First-principles data

TiN(100) (clean surface), reaction [C5HF6O2]* + Mo(CO)6 → [C5HF6O2]Mo(CO)5* + CO at a full inhibitor layer of hexafluoroacetylacetone (enol) (bound by Hhfac → C5HO2F6* + ½ H2; 2.8 per nm²), less one molecule per cell,, 1.78 nm² periodic slab, gas held at 10 Pa by transition-state theory on optB88-vdW//r²SCAN+rVV10 (remark: not checked against measurements; from a constrained structure, not a true saddle; its electronic state is in doubt; with estimated vibrations) => log10 of the surface reaction rate constant relative to the adsorbed state, k in s⁻¹, T = 250 °C -16.3
amorphous Si3N4 with 4.3×10¹⁴ cm⁻² NH2 and 4.3×10¹⁴ cm⁻² NH, reaction Mo(C6H6)2 → Mo(C6H6)* + C6H6 at a full inhibitor layer of acetylacetone (enol) (bound by Hacac + NH2* → C5H7O2* + NH3; 3.4 per nm²), less one molecule per cell,, 1.16 nm² periodic slab, gas held at 10 Pa by transition-state theory on optB88-vdW//r²SCAN+rVV10 (remark: not checked against measurements; an unconfirmed saddle; an upper limit; its edge-sharing tetrahedra may be unusually reactive; one patch of a glass that a learned potential made; the slab has a lower form; with estimated vibrations) => log10 of the surface reaction rate constant relative to the adsorbed state, k in s⁻¹, T = 250 °C -9.5
amorphous TiO2 with 4.1 OH per nm², reaction O-H* + Si(nPr)(OMe)3 → O-Si(nPr)(OMe)2* + MeOH (Si(nPr)(OMe)3 = trimethoxy(propyl)silane), 1.46 nm² cell, gas at 10 Pa by transition-state theory on ωB97M-V//r²SCAN+rVV10 (remark: r2SCAN+rVV10 missed its lab check on sticking probabilities; one patch of a glass that a learned potential made; the saddle covers only part of the step; the saddle may be that of another motion) => log10 of the surface reaction rate constant relative to the adsorbed state, k in s⁻¹, T = 250 °C 7.0, log10 of the reaction probability per surface collision at 250 °C -0.8
amorphous HfO2 with 6.7 OH per nm², reaction O-H* + Hf(NMe2)4 → O-Hf(NMe2)3* + HNMe2 (Hf(NMe2)4 = tetrakis(dimethylamido)hafnium) at a full inhibitor layer of isopropanol (bound by iPrOH + OH* → C3H7O* + H2O; 5.0 per nm²), 1.19 nm² cell, gas at 10 Pa by transition-state theory on ωB97M-V//r²SCAN+rVV10 (remark: not checked against measurements; from a constrained structure, not a true saddle; one patch of a glass that a learned potential made; with estimated vibrations) => log10 of the surface reaction rate constant relative to the adsorbed state, k in s⁻¹, T = 250 °C -33.0
dimerized Ge(100)-(2×1) surface saturated with one H atom per dimer atom, reaction MoOCl4 → MoOCl3* + Cl*, 1.28 nm² periodic slab, gas held at 10 Pa by transition-state theory on optB88-vdW//r²SCAN+rVV10 (remark: r2SCAN+rVV10 missed its lab check on sticking probabilities; an electron probably moves on adsorption; the saddle may be that of another motion; with estimated vibrations) => log10 of the surface reaction rate constant relative to the adsorbed state, k in s⁻¹, T = 250 °C 3.7
0.50 ML O/W(110) in the (2×1) phase (3-fold hollow sites), reaction MoCl5 → MoCl4* + Cl* at a full inhibitor layer of butanethiol (bound by BuSH → C4H9S* + ½ H2; 5.3 per nm²), 1.70 nm² periodic slab, gas held at 10 Pa by transition-state theory on rev-vdW-DF2//r²SCAN+rVV10 (remark: not checked against measurements; a higher saddle may lie on the way; an inhibitor lifts off the surface, over an unknown barrier; an unconfirmed saddle; each molecule is taken to wait as the bound ion; includes a rearrangement of the surface; the adsorbed precursor is ionized, so this holds only at about one per cell; the inhibitors move aside, over an unknown barrier; with estimated vibrations) => log10 of the surface reaction rate constant relative to the adsorbed state, k in s⁻¹, T = 400 °C -5.1
Si0.5Ge0.5(100)-(2×1), with one H on each dimer atom, reaction Si-H* + Si3H8 → Si-SiH(SiH3)2* + H2, 1.22 nm² cell, gas at 10 Pa by transition-state theory on optB88-vdW//r²SCAN+rVV10 (remark: r2SCAN+rVV10 missed its lab check on sticking probabilities; one random arrangement of the alloy; with estimated vibrations) => log10 of the surface reaction rate constant relative to the adsorbed state, k in s⁻¹, T = 250 °C -5.6
bare cubic TaN(100), distorted, reaction Hacac → C5H8O2* (in which its C bonds to the surface's N; Hacac = acetylacetone (enol)), 1.54 nm² cell, gas at 10 Pa by transition-state theory on rev-vdW-DF2//r²SCAN+rVV10 (remark: this method missed its lab check on sticking probabilities; a structure isn't fully relaxed; its electronic state is in doubt; the ideal slab's distortion is peculiar to this cell; with estimated vibrations) => log10 of the surface reaction rate constant relative to the adsorbed state, k in s⁻¹, T = 250 °C -3.3